Computed values

WC gives rhombohedral Al2PSb [R-3m] a DOS within ~0.2 eV of EF of 0.384 states/eV per atom and a mean magnitude of the group velocity on the Fermi surface of 8.568 10⁵ m/s. revPBE gives tetragonal PtPd [I41/amd] a DOS within ~0.2 eV of EF of 2.041 states/eV per atom and a mean magnitude of the group velocity on the Fermi surface of 2.537 10⁵ m/s. PBEsol predicts that an isolated sheet of NbWSe4 (keeping the NbWS4 lattice) has a DOS within ~0.2 eV of EF of 0.658 states/eV per atom. rev-vdW-DF2 predicts that TiMoS4 [P-6m2] (remark: doubtful) has a DOS within ~0.2 eV of EF of 0.191 states/eV per atom. GFN1-xTB (tight binding) predicts that monoclinic SnSi3CGe3 [Pm] ((001) biaxial strain, ε∥ = +3%, ε⊥ = 0) has a DOS within ~0.2 eV of EF of 0.213 states/eV per atom, a strain energy of 15.88 meV/atom and an average in-plane stress (σxx + σyy)/2 (tensile > 0) of 4.009 GPa. PBE gives cubic CaY [Pm-3m] a DOS within ~0.2 eV of EF of 1.693 states/eV per atom and a mean magnitude of the group velocity on the Fermi surface of 2.285 10⁵ m/s. r2SCAN gives cubic GaBi [Pm-3m] a DOS within ~0.2 eV of EF of 0.545 states/eV per atom. PBE+D3(BJ) gives Ag2CuBi [Pmm2] a DOS within ~0.2 eV of EF of 0.381 states/eV per atom. r2SCAN+rVV10 predicts that RuCo3Si4 [R3] (+2% biaxial strain in the (0001) plane) has a DOS within ~0.2 eV of EF of 0.487 states/eV per atom, a DOS spin polarization near EF of -40.96 % and a maximum site-projected spin moment of 0.786 μB. r2SCAN gives LiNiGa2 [Fm-3m] (on the lattice of LiPtGa2) a DOS within ~0.2 eV of EF of 0.300 states/eV per atom, a mean magnitude of the group velocity on the Fermi surface of 8.444 10⁵ m/s and a maximum site-projected spin moment of 0.000 μB. r2SCAN gives tetragonal SiC [I-4m2] a DOS within ~0.2 eV of EF of 0.222 states/eV per atom. WC predicts that AgAu4Sn [P-6m2] has a DOS within ~0.2 eV of EF of 0.231 states/eV per atom. AM05 gives orthorhombic HfWCo [Fmmm] a DOS within ~0.2 eV of EF of 0.797 states/eV per atom. r2SCAN gives rhombohedral Hf5O4N [R-3m] (keeping the Hf5C4N lattice) a DOS within ~0.2 eV of EF of 0.412 states/eV per atom. r2SCAN predicts that CoNiGe2Si2 [R-3m] has a DOS within ~0.2 eV of EF of 0.180 states/eV per atom. PBE gives rhombohedral Ti5RuAlC3 [R3m] a DOS within ~0.2 eV of EF of 0.444 states/eV per atom. PBEsol predicts that orthorhombic WTiSi2 [Pmc21] has a DOS within ~0.2 eV of EF of 0.718 states/eV per atom. revPBE+SOC gives an isolated sheet of ReSTe a DOS within ~0.2 eV of EF of 0.831 states/eV per atom. PBE gives hexagonal IrCo2Ni [P-6m2] (keeping the FeCo2Ni lattice) a DOS within ~0.2 eV of EF of 1.185 states/eV per atom, a mean magnitude of the group velocity on the Fermi surface of 2.971 10⁵ m/s, a DOS spin polarization near EF of -23.03 % and a maximum site-projected spin moment of 1.592 μB. PBEsol gives an isolated sheet of TiSnTaSe6 (keeping the TiSnTaS6 lattice) a DOS within ~0.2 eV of EF of 0.273 states/eV per atom. LDA gives monoclinic Ga2Al2N3Sb [Pm] (keeping the Ga2Al2N3As lattice) a DOS within ~0.2 eV of EF of 0.159 states/eV per atom. LDA gives tetragonal CoNiAl2 [P4/mmm] a DOS within ~0.2 eV of EF of 0.546 states/eV per atom and a mean magnitude of the group velocity on the Fermi surface of 3.963 10⁵ m/s. PBE predicts that monoclinic Fe5Pt2Ni3 [P2/m] (at 4 GPa) has a DOS within ~0.2 eV of EF of 0.625 states/eV per atom, a DOS spin polarization near EF of -34.05 % and a maximum site-projected spin moment of 2.676 μB. PBE gives monoclinic Pd2Ni2GeSi3 [Pm] (+0.75% (001) biaxial strain) a DOS within ~0.2 eV of EF of 0.317 states/eV per atom.